At the MS-PBEl level, tetragonal Mn2 Os2 Ta3 V1 (space group I4mm, #107) (remark: doubtful: it includes the strain energy of another functional's geometry) shows an excess enthalpy over a mechanical mixture of P4/mmm Ta$_2$MnOs and P4/mmm V$_2$MnOs of 22.43 meV atom⁻¹.